Simulation summary

[rev-vdW-DF2] β-phase Si3N4 (0001) surface with areal densities of 6.0 NH2/nm² and 6.0 NH/nm², band of the rock of NH2 bonded to Si (one mode per cell) at the reacting site before the step N-MoCl4* + NH3 → N-MoCl3(NH2)* + HCl (earlier: MoCl5 binds at N-H and loses Cl as HCl; one surface proton had also moved), 1.5 nm² cell (remark: not checked against measurements; less sure, as it couples to atoms that were held): IR band intensity per simulation cell (electric field along the surface normal) = 1.0 km/mol
[rev-vdW-DF2] low-cristobalite SiO2(101) (single-silanol coverage: 4.9 nm⁻²), band of the bend of CH bonded to two C and Ru (the 2nd highest in wavenumber of 5 such; one mode per cell) at the reacting site after the step O-H* + RuCp2 → O-Ru(C5H5)* + CpH, 1.6 nm² cell (remark: not checked against measurements; the product may have lower forms): IR band intensity per simulation cell (electric field along the surface normal) = 0.0 km/mol
[GGA-PBEsol] (111)-oriented silicon with hydrogen surface termination outside the reaction site, band of the Si-H stretch of SiH bonded to three Si (one mode per cell) at the reacting site after the step PH3(g) → PH2* + H* (at two neighbouring top atoms (bare Si and bare Si)), 1.2 nm² cell (remark: not checked against measurements; the product may have lower forms; rough, from few k-points): integrated IR absorption intensity per cell, summed over both in-plane polarisations = 0.2 km/mol
[GGA-PBEsol] hydroxylated α-Al2O3(0001) surface with 15.3 bridging OH groups per nm², band of the O-H stretch of OH bonded to two Al (the higher in wavenumber of 2 such; 2 modes per cell) at the reacting site before the step O-H* + Hf(OMe)4 → O-Hf(OMe)3* + MeOH, 1.4 nm² cell (remark: not checked against measurements; rough, from few k-points): integrated IR absorption intensity per cell, summed over both in-plane polarisations = 9.2 km/mol
[GGA-PBEsol] hydroxylated monoclinic HfO2(-111), with 2.3 terminal OH and 2.3 bridging OH per nm², band of the O-H stretch of hydrogen-bonded OH bonded to two Hf (one mode per cell) at the reacting site after the step O-H* + O-HfCl3* → (O)2HfCl2* + HCl (earlier: HfCl4 binds at O-H and loses Cl as HCl), 1.3 nm² cell (remark: not checked against measurements; the product may have lower forms): IR band intensity per simulation cell (electric field along the surface normal) = 33 km/mol
[r2SCAN+rVV10] clean AlN(10-10), band of the N-H stretch of NH bonded to Al and N (one mode per cell) at the reacting site after the step N2H4(g) → N2H3* + H* (at two bonded surface atoms (bare Al and bare N)), 1.2 nm² cell (remark: not checked against measurements; the product may have lower forms): IR band intensity per simulation cell (electric field along the surface normal) = 0.2 km/mol